DFT results

crystal	space group	method	bulk modulus K [GPa]	measured
Zr₂WNi₉	P-4m2	DFT-r2SCAN	210	-
CsTl₄I₅	I4/m	r²SCAN+rVV10	16	-
PbHfO₃ (lead hafnate)	Imma	DFT-PBE	156	PbHfO3 (orthorhombic perovskite, Pbam): bulk modulus 142 GPa
GdAgAu	I4mm	DFT-r2SCAN	91	-
Tm₄Ag₉In₃	Pm-3m	DFT-PBE	80	-
KTiVO₅	P2₁/c	r²SCAN+rVV10	40	-
Zr4CuP5	P-3m1	DFT-r2SCAN	124	-
ErAl₃O₆	C2/c	DFT-PBE	150	-
TiNiSi-type MnCoSi	-	DFT-r2SCAN	168	-
half-Heusler lanthanum platinum bismuthide	-	r²SCAN+rVV10	89	-
Sc2MgZnSi2	Immm	DFT-r2SCAN	87	-
CaSi₅P₅F₂	P-3m1	r²SCAN+rVV10	43	-
ThRh	Cmcm	DFT-r2SCAN	119	-
wurtzite-derived BeCN₂	-	DFT-r2SCAN	327	-
TiMnP	Pnma	DFT-r2SCAN	165	-
Eu2RuN2H2	I4/mmm	DFT-r2SCAN	129	-
Ti₁₅Ga₂Sn₃	Cm	DFT-PBE	116	-
LiPaO₃	Pmmn	DFT-r2SCAN	180	-
MgV2B6	P6/mmm	DFT-r2SCAN	242	-
EuOs4B4	P42/n	DFT-r2SCAN	260	-
LaRu₂Si₂	I4/mmm	DFT-PBE	123	-
RbEuO₂	R-3m	DFT-r2SCAN	78	-
B2 LuMg	-	DFT-PBE	45	-
SrFe₂Si₂	I4/mmm	DFT-r2SCAN	56	-